According to SCAN, Ca1 Mg4 O6 Sr1 (space group #5) (remark: doubtful: it includes the strain energy of another functional's geometry) has a formation energy per atom of -2.92 eV atom⁻¹.

At the r2SCAN level, Ba1 Cu1 Si1 (space group #187) shows a N(E) within ~0.2 eV of E_F of 0.718 states/eV per atom and a Fermi-surface average of v_F of 3.984 10⁵ m/s.

According to r²SCAN+SOC, a neutral In monovacancy in Au1 In1 Sn1 (space group #186) (24-atom cell, from the pure elements) (remark: doubtful: it includes the strain energy of another functional's geometry) has a formation energy E_f of 0.54 eV.

At the N12 level, the tetragonal SrNbO₃(100) surface (11.3 Å film) (remark: doubtful: it includes the strain energy of another functional's geometry) shows a γ_surf of 1.24 J/m².

According to r2SCAN, TaNiSi (space group R-3m) has an average volume per atom of 15.0 A^3/atom.

At the PBEsol level, Ge1 Ir3 Si2 Ti3 (space group #174) (remark: doubtful: the cell and its end members may not have kept one structure) shows a mixing energy relative to TiIrGe and TiIrSi in the P6̄2m structure of -14.62 meV atom⁻¹.

At the HISS level, Pb substituting for Mo (next to 9 Mo, 2 Ta and 3 Ti) in Ti3TaMo8 (space group Immm) (1 in 24) shows a N(E) within ~0.4 eV of E_F of 0.509 states/eV per atom.

At the HSE06+D3(BJ) level, a sheet of AsSeCl (space group P3m1) (2 layers) shows a CBM effective mass of 0.25 m₀.

At the SOGGA level, the neutral Li interstitial in I6 Mn1 Sb1 Tl1 (space group #149) (27-atom cell) shows a computed width of the largest electronic gap close to E_F of 1.483 eV and a computed electronic gap between occupied and empty levels of 0.000 eV.

At the HSE06 level, the Ni1 O3 Se1(100) surface (space group #62) (5.8 Å film) (remark: not the ground state) shows a VBM depth below vacuum of 7.68 eV.

According to PBEsol, Cu2 Ga2 S1 Se4 Zn1 (space group #8) has an average volume per atom of 21.0 A^3/atom.

According to MS-PBEl, the Mg3 S2 Se1(100) surface (space group #71) (3.7 Å film) has a conduction band minimum below the vacuum level of 2.90 eV.

According to HSE06, the Ag1 Ca2 In1(100) surface (space group #51) (10.5 Å film) (remark: doubtful: it includes the strain energy of another functional's geometry) has a γ_surf of 0.60 J/m².

At the PBEsol+SOC level, a Mn atom occupying a Cu lattice site in Cu1 Sb1 Te1 (space group #62) (1 in 8) (remark: doubtful: the moment doesn't fit the electron count, so bands are partly filled on this k-mesh) shows a computed electronic gap between occupied and empty levels of 0.000 eV.

At the PBEsol level, a La atom occupying an Y lattice site in Al2 Ni6 Y3 (space group #229) (1 in 12) shows a substitutional energy of 0.61 eV.

At the PBEsol level, the (311) surface of Fe3Ge (space group Pm-3m) (5.4 Å film) shows a mean NN distance of 2.431 angstrom, a slab thickness between the outermost nuclei of 4.335 angstrom and a smallest interatomic separation of 2.389 angstrom.

According to r2SCAN, a neutral Te antisite on the Se site in Hg1 Mg1 Se1 Te1 (space group #25) (32-atom cell) has an average outward displacement of the defect's nearest neighbors of 0.141 angstrom and a largest atomic shift in the host crystal of 0.229 angstrom.

At the AM05 level, a neutral H interstitial in RuPt2 (space group I4/mmm) (27-atom cell, Ru-rich) (remark: doubtful: it includes the strain energy of another functional's geometry) shows a formation energy E_f of 0.56 eV.

According to BLYP, a (010) film of CuInS2 (about 8 Å thick (on the ordered crystal's own axes), with Te for the outermost S) has a conduction band minimum below the vacuum level of 3.96 eV.

At the GAM level, the Hf5 Nb1 Ru4(101) surface (space group #123) (12.6 Å film) shows a computed bandgap of 0.00 eV.

According to HSE06, Ni substituting for Au (6-fold site) in YAu5 (space group F-43m) (20% Ni) has a N(E) within ~0.4 eV of E_F of 0.407 states/eV per atom.

At the r2SCAN level, a Cl atom occupying a Se lattice site (3-fold site) in Ba1 Cd2 Cs2 Se4 (space group #12) (1 in 12) shows a net spin magnetisation per cell of 1 μB and a maximum local spin moment of 0.161 μB.

According to r2SCAN, a neutral Ba monovacancy (9-fold site) in As1 Ba2 (space group #62) (24-atom cell, As-rich) has a formation energy E_f of -1.05 eV.

At the r2SCAN level, Ag2 Ba4 Pt1 (space group #12) shows an a-axis length of 16.96 angstrom, a lattice constant b of 4.788 angstrom, a unit-cell edge length c of 7.053 angstrom, a crystal density of 5.691 g cm⁻³, a mean NN distance of 3.066 angstrom and an angle between the a and c axes of the conventional cell of 102.1 degrees.

According to HISS, the Ba2 H1 I1 O1(100) surface (space group #12) (18.2 Å film) has a VBM depth below vacuum of 5.64 eV.

At the HSE06 level, the C4 Ru1 Sr3(010) surface (space group #12) (3.7 Å film) shows a conduction band minimum below the vacuum level of 1.49 eV.

At the r2SCAN level, the Al1 Y3(111) surface (space group #221) (10.9 Å film) shows a mean NN distance of 3.233 angstrom, a slab thickness between the outermost nuclei of 8.398 angstrom and a smallest interatomic separation of 3.151 angstrom.

At the r2SCAN level, a neutral Rh monovacancy in Al5 Rh1 Zr1 (space group #123) (28-atom cell, from the pure elements) shows a formation energy E_f of 3.69 eV.

At the WC level, Nb substituting for Al in hcp Al (space group P63/mmc) (5.56% Nb) (remark: doubtful: the k-mesh, or the interpolation on it, may be too coarse) shows a N(E) within ~0.4 eV of E_F of 0.430 states/eV per atom.

At the r²SCAN+SOC level, In3 Sc10 Te3 (space group #189) shows a N(E) within ~0.4 eV of E_F of 0.772 states/eV per atom.

According to PBEsol, the (11-20) surface of MgCdSTe (space group R3m) (8.6 Å film) has a γ_surf of 0.30 J/m².

According to r2SCAN, Ca substituting for Mo in gamma-MoC (space group P-6m2) (1 in 18) has a N(E) within ~0.4 eV of E_F of 0.353 states/eV per atom.